Calculated properties

| Crystal | Symmetry | Case | Functional | Remark | Result |
|---|---|---|---|---|---|
| RuAl (ruthenium aluminide) | #221 | Sn randomly substituted for Al, concentration 24% on the aluminum sublattice, 11.8 per 100 sites overall | r2SCAN on PBEsol geometries | - | DOS at EF 0.74 states/(eV atom) |
| Rh (metallic rhodium) | #225 | W randomly substituted for Rh, 5.8 defects per 100 lattice sites | LDA on PBEsol geometries | - | DOS at EF 1.1 states/(eV atom) |
| NiAl (nickel monoaluminide) | #221 | F randomly substituted for Ni, concentration 6% on the nickel sublattice, 2.8 per 100 sites overall | PBEsol | many defects may have changed form on relaxing | DOS at EF 0.38 states/(eV atom) |
| Mo3Si (trimolybdenum silicide) | #223 | free-standing [110] nanowire (d = 0.64 nm), 15-atom Mo11Si4 repeat unit | RPBE on rescaled r2SCAN geometries | functionals differ widely on its moments; its moments gain little, and may vanish with more k-points | DOS at EF 0.926 states/(eV atom) |
| Ru | P63/mmc | free-standing 0.68 nm thick (11-20) film, 5 atomic layers, with 5 F atoms/nm² adsorbed in an ordered layer on the top face | PBEsol on rescaled r2SCAN geometries | functionals differ widely on its moments | N(EF) per atom of the conductor 1.48 states/(eV atom) |
| Al3Sc (scandium trialuminide) | #221 | free-standing (110) slab, 1.3 nm thick,, ordered array of 4.2 chlorine adatoms per nm² on the upper face of 9 atomic layers ending in aluminum on both sides | RPBE on rescaled r2SCAN geometries | - | N(EF) per atom of the conductor 0.435 states/(eV atom) |
| Ru2Si | #62 | free-standing [010] nanowire (d = 0.93 nm), 21-atom Ru14Si7 repeat unit | RPBE on rescaled r2SCAN geometries | functionals differ widely on its moments | DOS at EF 1.02 states/(eV atom) |
| Nb3Al (triniobium aluminide) | #223 | free-standing (100) slab, 1.76 nm thick,, 13-layer slab, Al/Nb-terminated on both sides | PBEsol + non-self-consistent spin-orbit coupling on rescaled r2SCAN geometries | functionals differ widely on its moments | DOS at EF 1.23 states/(eV atom) |
| PtAl2 (platinum dialuminide) | #225 | free-standing (100) slab, 3.15 nm thick,, 21-layer slab, Al-terminated on both sides | RPBE on rescaled r2SCAN geometries | - | DOS at EF 0.390 states/(eV atom) |
| TiSi2 (titanium disilicide) | #70 | Re randomly substituted for Ti, concentration 9% on the titanium sublattice, 2.9 per 100 sites overall | r2SCAN on PBEsol geometries | - | DOS at EF 0.26 states/(eV atom) |
| W (tungsten) | #229 | Re randomly substituted for W, 6.0 defects per 100 lattice sites | PBEsol | - | DOS at EF 0.56 states/(eV atom) |
| PdSi (palladium monosilicide) | #62 | free-standing [100] nanowire (d = 0.45 nm), 6-atom Pd3Si3 repeat unit | PBEsol + non-self-consistent spin-orbit coupling on rescaled r2SCAN geometries | partly reconstructed from the ideal cut | Fermi-level density of states D(EF) after broadening (EF lying in the energy gap) 0.0054 states/(eV atom) |
| NbP (niobium phosphide) | #109 | free-standing (112) slab, 1.09 nm thick,, 10 atomic layers thick, inequivalent surfaces, Nb-terminated top covered by an ordered chlorine overlayer at 3.4 atoms nm⁻² | PBEsol + non-self-consistent spin-orbit coupling on rescaled r2SCAN geometries | functionals differ widely on its moments | N(EF) per atom of the conductor 0.491 states/(eV atom) |
| Ni2Si (dinickel silicide) | #62 | Ni randomly substituted for Si, 36% of Si sites or 12.0 defects per 100 total sites, initial magnetic moments parallel | LDA on PBEsol geometries | a cell changed shape, which a film might not allow | DOS at EF 0.83 states/(eV atom) |
| NiSi (nickel monosilicide) | #62 | Hf randomly substituted for Si, concentration 24% on the silicon sublattice, 12.0 per 100 sites overall | PBEsol | the lattice partly rebuilt itself on relaxing; a cell changed shape, which a film might not allow; not fully relaxed | DOS at EF 0.41 states/(eV atom) |
| Ni (nickel) | #225 | free-standing [110] nanowire (d = 0.99 nm), 18 atoms per unit cell | r2SCAN on rescaled PBEsol geometries | - | DOS at EF 0.896 states/(eV atom) |